DFT results

Task: estimate the transition-state theory on optB88-vdW//r²SCAN+rVV10 result for the reaction Mo(CO)3(cht·H)* + H2 → Mo(CO)2(cht·H)(H2)* + CO on amorphous SiO2 with 4.1 OH per nm², carrying the product of O-H* + Mo(cht)(CO)3 → O-Mo(CO)3(cht·H)* (surface cell area 1.45 nm², p = 10 Pa) (remark: not checked against measurements; from a constrained structure, not a true saddle; one patch of a glass that a learned potential made; the slab has a lower form; with estimated vibrations).
Answer: base-10 logarithm of the per-site net rate in s⁻¹ at 150 °C, assuming no competing reactions -11.7, base-10 logarithm of the per-site net rate in s⁻¹ at 250 °C, assuming no competing reactions -9.1, base-10 logarithm of the per-site net rate in s⁻¹ at 350 °C, assuming no competing reactions -7.3 and base-10 logarithm of the per-site net rate in s⁻¹ at 450 °C, assuming no competing reactions -6.0